Simulation summary

amorphous indium-gallium oxide (1:2 In:Ga), O atom (bonded to 2 In and 2 Ga at 1.97 to 2.25 Å), defect-free, quenched sample 7
functional: r2SCAN with semicore states
remark: such values missed their lab check; a learned potential made the glass
C_Q(¹⁷O): -2.13 MHz

amorphous gallium-zinc oxide (2:1 Ga:Zn), O atom (bonded to 2 Ga and 1 Zn at 1.88 to 1.94 Å), defect-free, quenched sample 6
functional: r2SCAN with semicore states
remark: such values missed their lab check; a learned potential made the glass
C_Q(¹⁷O): 6.23 MHz

amorphous indium-zinc oxide (1:3 In:Zn), O atom (bonded to 4 Zn at 1.88 to 2.00 Å), defect-free, quenched sample 6
functional: LAK on r2SCAN geometries
remark: such values missed their lab check; a learned potential made the glass
C_Q(¹⁷O): 1.58 MHz

amorphous oxide with a metal composition of In:Ga:Zn = 1:3:2, O atom (bonded to 3 Ga; 3.63 Å from the defect) at interstitial H (charge +1; as a hydroxyl; nearest metals Ga at 2.4 Å, Zn at 2.6 Å, In at 3.0 Å, Ga at 3.1 Å and Zn at 3.3 Å)
functional: r2SCAN
remark: such values missed their lab check; a learned potential made the glass
C_Q(¹⁷O): 5.83 MHz
quadrupole asymmetry parameter η: 0.11

amorphous gallium-zinc oxide (1:2 Ga:Zn), O atom (bonded to 1 Ga and 2 Zn; 3.68 Å from the defect) at an O vacancy (charge 0; the missing O was bonded to 1 Ga and 3 Zn; nearest metals Zn at 1.4 Å, Ga at 1.7 Å, Zn at 2.5 Å, Zn at 2.7 Å and Zn at 2.8 Å)
functional: HSE06 on r2SCAN geometries
remark: such values missed their lab check; a learned potential made the glass
C_Q(¹⁷O): 4.81 MHz

amorphous In-Ga-Zn oxide (In:Ga:Zn = 10:1:1), O atom (bonded to 3 In at 2.10 to 2.14 Å), defect-free, quenched sample 7
functional: r2SCAN with semicore states
remark: such values missed their lab check; a learned potential made the glass
C_Q(¹⁷O): 2.77 MHz

amorphous gallium-zinc oxide (1:5 Ga:Zn), O atom (bonded to 1 Ga and 3 Zn at 1.84 to 2.07 Å), defect-free, quenched sample 4
functional: r2SCAN with semicore states
remark: such values missed their lab check; a learned potential made the glass
C_Q(¹⁷O): 2.99 MHz

amorphous oxide with a metal composition of In:Ga:Zn = 2:1:2, O atom (bonded to 3 In and 1 Zn at 1.95 to 2.23 Å), defect-free, quenched sample 7
functional: r2SCAN with semicore states
remark: such values missed their lab check; a learned potential made the glass
C_Q(¹⁷O): -1.98 MHz

amorphous oxide with a metal composition of In:Ga:Zn = 3:1:1, O atom (bonded to 1 In, 2 Ga and 1 Zn; 2.80 Å from the defect) at an O vacancy (charge 0; the missing O was bonded to 2 In, 1 Ga and 1 Zn; nearest metals Ga at 1.4 Å, In at 2.0 Å, In at 2.2 Å, Zn at 2.6 Å and Ga at 3.2 Å)
functional: HSE06 on r2SCAN geometries
remark: such values missed their lab check; a learned potential made the glass; it may ionize in a larger cell
C_Q(¹⁷O): -4.09 MHz

amorphous In-Zn oxide (In:Zn = 1:2), O atom (bonded to 1 In and 3 Zn; 2.42 Å from the defect) at an O vacancy (charge +2; the missing O was bonded to 4 Zn; nearest metals Zn at 2.0 Å, Zn at 2.4 Å, Zn at 2.8 Å, Zn at 2.8 Å and Zn at 3.1 Å)
functional: HSE06 on r2SCAN geometries
remark: such values missed their lab check; a learned potential made the glass; includes a lasting rearrangement of the glass
C_Q(¹⁷O): 4.33 MHz

amorphous indium-gallium oxide (3:1 In:Ga), O atom (bonded to 2 In and 1 Ga at 1.86 to 2.16 Å), defect-free, quenched sample 7
functional: LAK on r2SCAN geometries
remark: such values missed their lab check; a learned potential made the glass
C_Q(¹⁷O): 4.29 MHz

amorphous oxide with a metal composition of In:Ga:Zn = 2:1:3, O atom (bonded to 2 In, 1 Ga and 1 Zn; 2.64 Å from the defect) at interstitial H (charge -1; as H on metal; nearest metals In at 1.8 Å, Ga at 1.9 Å, Zn at 2.5 Å, Zn at 3.2 Å and In at 3.3 Å)
functional: HSE06 on r2SCAN geometries
remark: such values missed their lab check; a learned potential made the glass; usually not the lowest form at this charge; includes a lasting rearrangement of the glass
C_Q(¹⁷O): 3.28 MHz